Simulation summary

Compound; Symmetry; System; Method; Root-mean-square displacement of Sn along one axis at 298 K by r2SCAN [Å]
tetragonal CuHf2IrSn2; I-42d, tetragonal; element: Sn; r2SCAN, harmonic; 0.066